Task: estimate the HSE06 result for cubic Li₄SiO₄ (tetralithium silicate) (space group P4̄3n).
Answer: calculated minimum direct energy gap 7.57 eV, ρ_calc 2.49 g/cm³ and signed distance to the hull of all other phases (positive above) 75 meV atom⁻¹
In experiments on Li4SiO4 (P21/m), the density is 2.39 g/cm³ (theoretical density).